{"compound": "Ba4SrAu", "space_group": "P21/m", "system": "(010) surface, 12.5 Å film", "method": "r2SCAN+D4+SOC", "remark": "doubtful: it includes the strain energy of another functional's geometry", "surface energy [J/m²]": 0.4}
{"compound": "Rb2CaSn2Se4", "space_group": "C2/m", "system": "(010) surface, 6.2 Å film", "method": "HSE12", "remark": "doubtful: the cell's symmetry or starting geometry may have kept it from a lower structure", "calculated smallest direct gap [eV]": 2.569}
{"compound": "Hg2SSe5Zn4", "space_group": "Cm", "method": "DFT-HSE06", "lattice constant a [Å]": 13.62, "lattice constant b [Å]": 4.100, "lattice constant c [Å]": 11.68, "density [g/cm³]": 6.145, "mean distance to the nearest neighbour [Å]": 2.463, "β of the conventional cell [°]": 115.4}
{"compound": "Mo5W2", "space_group": "I4/mmm", "system": "neutral tungsten monovacancy, in the molybdenum-rich limit, using a cell of 35 atoms", "method": "DFT-PBEsol", "formation energy [eV]": 3.1}
{"compound": "As2GaIn2P", "space_group": "Pm", "system": "neutral phosphorus monovacancy (next to 3 Ga and 1 In), supercell of 24 atoms", "method": "vdW-DF3-opt2", "calculated gap between filled and empty levels [eV]": 0.000}
{"compound": "HgPF6Br", "system": "sheet", "method": "DFT-HSE06", "remark": "doubtful", "calculated widest gap near the Fermi level [eV]": 3.717}
{"compound": "Co7Ge6Zr4", "space_group": "Im-3m", "system": "tin substitutional on germanium, 1 of 12 replaced", "method": "r2SCAN+SOC", "density of states within about 0.4 eV of the Fermi level [states/eV per atom]": 0.538}
{"compound": "FeNb2", "space_group": "I4/mmm", "system": "(1 0 0)-oriented surface, film 4.7 angstroms in thickness", "method": "N12", "magnetic moment [μB per atom]": 0.5}
{"compound": "AlCo2Ti", "system": "(100)-cut slab, slab thickness of about 9 Å, surface indexed in the ordered cell", "method": "DFT-HSE06", "remark": "doubtful: the cells may be in different spin or electronic states, so their differences needn't come from the stated change", "density of states within about 0.2 eV of the Fermi level [states/eV per atom]": 0.456}
{"compound": "ordered Si0.5Ge0.25Sn0.25", "space_group": "Pmm2", "system": "neutral tin monovacancy, 32-atom simulation cell, +1.5% equibiaxial strain parallel to (001), a {001} plane of the underlying tetragonal lattice", "method": "DFT-PBEsol", "mean outward shift of the defect site's first shell of neighbours [Å]": -0.422, "largest shift of a host atom [Å]": 0.585}
{"compound": "Hf2Se3TaTe3", "space_group": "Cm", "system": "free-standing 2D crystal, 1 layer thick", "method": "rVV10", "work function [eV]": 4.8}
{"compound": "Mg2Ag3In", "space_group": "P-3m1", "method": "rVV10", "remark": "doubtful: it includes the strain energy of another functional's geometry", "formation energy [eV per atom]": -0.2}